Crystal  Method  Valence offset (film less substrate) [eV]  Conduction offset (film less substrate) [eV]
Pmc21 AlInN2(010) [wurtzite (10-10)] on Pmc21 AlGaN2(100) [wurtzite (11-20)]  r2SCAN+rVV10 with HSE06 band edges  0.681  -1.19
cubic GaP (110)/tetragonal BaWO4 (001) stack  r2SCAN+rVV10 with HSE06 band edges  3.88  -0.121